First-principles data

crystal	symmetry	system	theory	remark	result
bismuth tantalate	P-1	Ge substituting for Bi (site 2 of 2), 1 in 4	r2SCAN	-	net spin moment of the cell 1 μB; largest spin moment on one atom 0.205 μB
KCaAs	P4/nmm	neutral missing K atom, 24-atom cell	LDA	-	net spin moment of the cell 0.925 μB; largest spin moment on one atom 0.143 μB
SrAgTeF	P4/nmm	Bi substituting for Te, 1 in 8	r2SCAN	doubtful	net spin moment of the cell 0.333 μB; largest spin moment on one atom 0.093 μB
MnAu4Al2	I4/mmm	neutral missing Mn atom, 28-atom cell	HSE06	doubtful	net spin moment of the cell 4.667 μB